Simulation summary

| formula | space group | system | method | remark | m_h* (harmonic average over directions) [m_0] |
|---|---|---|---|---|---|
| Ba1 S4 Se2 Ta2 | Cm | - | DFT-r2SCAN | - | 0.549 |
| Ba2 Li3 N4 Nb1 | C2/c | - | LAK | doubtful | 1.927 |
| Cl1 Sb1 Se1 | P2_1/m | two-dimensional crystal, 3 layers | rVV10 | - | 1.476 |
| Al3 As1 B2 P4 | Cm | - | DFT-r2SCAN | doubtful | 0.336 |